{"compound": "gas-phase dissociation 1,3-C4H6 → C2H3 + C2H3", "system": "parent molecule: 1,3-butadiene", "method": "CCSD(T)//ωB97X-D3(BJ)", "remark": "not checked against measurements", "bond dissociation energy at 0 K [eV]": 4.90}
{"compound": "gas-phase dissociation Zr(NEt2)2 → Zr(NEt2) + NEt2", "method": "r2SCAN-D4//ωB97X-D3(BJ)", "remark": "not checked against measurements; a ground state's spin is unsure", "bond dissociation energy at 0 K [eV]": 3.84}
{"compound": "removal of one oxygen atom from an isolated PtOCl2 molecule to leave PtCl2", "method": "r2SCAN-D4//ωB97X-D3(BJ)", "remark": "not checked against measurements; a ground state's spin is unsure", "bond dissociation energy at 0 K [eV]": 2.94}
{"compound": "the gas-phase dissociation InFCl2 → InFCl + Cl", "method": "PBE0-D3(BJ)//ωB97X-D3(BJ)", "remark": "not checked against measurements", "bond dissociation energy at 0 K [eV]": 3.56}